Computed values

Calculations on scandium aluminum oxide (ScAlO₃) (P2₁/m) (+1.5% biaxial strain in the (100) plane) with LDA yield a ΔE vs. the undeformed cell of 3.959 meV per atom and a mean in-plane normal stress in the tension-positive convention of 3.671 GPa.
With PBEsol, we obtain for Mg₄Se₃O (Pm-3m) an atomic volume of 18.0 Å^3/atom.
Calculations on HfNb3C2P2 (P3m1) with PET-MAD-S 1.6 (machine-learned potential) yield an elastic stiffness c44 of 169.7 GPa, a ν_VRH of 0.234, a longitudinal wave velocity of the polycrystalline aggregate of 6.769 km/s, a transverse sound velocity vt of the polycrystalline aggregate of 3.988 km/s and a Debye temperature from elastic constants of 546.2 K.
With HSE06, we obtain for Cd₂SeS (P-4m2) an atomic volume of 27.2 Å^3/atom.